Calculated properties

At the DFT-LDA level, ZnCd3STe3 (R3m) (remark: doubtful: it includes the strain energy of another functional's geometry) shows an energy of mixing from Cd4STe3 and Zn4STe3 in the P-43m structure of 6.31 meV/atom.